DFT results

According to MPB, on r2SCAN with the gap of HSE06, Ba<sub>3</sub>La<sub>4</sub>O<sub>9</sub> (R3) has a minimum waveguide pitch (two guides, λ = 532 nm) of 1012 nm.
At the MPB, on r2SCAN with the gap of HSE06 level, ordered Ga<sub>0.75</sub>Al<sub>0.25</sub>N (Pm) shows a minimum waveguide pitch (two guides, λ = 532 nm) of 772 nm.
At the MPB, on r2SCAN with the gap of HSE06 level, La<sub>3</sub>BiO<sub>6</sub> (Ibca) shows a minimum waveguide pitch (two guides, λ = 532 nm) of 818 nm.
At the MPB, on r2SCAN with the gap of HSE06 level, strontium magnesium tungstate (Sr<sub>2</sub>MgWO<sub>6</sub>) (I4/m) shows a minimum waveguide pitch (two guides, λ = 532 nm) of 887 nm.